Calculated properties

* B4ReU [Pbam]: r²SCAN formation energy -0.58 eV atom⁻¹